Simulation summary

At the GAM level, Pt₂CuAl₄ (R3̄m) shows a DOS within ~0.2 eV of E_F of 0.313 states/eV per atom.